- BiGa2OF7 (Imm2): DFT (r2SCAN) highest linear electro-optical (Pockels) coefficient 4.78 pm/V, maximum electro-optic figure of merit n³r 20.4 pm/V, max. EO figure of merit n³r/εr (εr parallel to the field) 2.84 pm/V
- InCuAg2S4 (I-4), at a temperature of 300 K: DFT (r2SCAN) phonon frequency below which 50% of the heat is carried 29 cm⁻¹, phonon frequency below which 90% of the heat is carried 63 cm⁻¹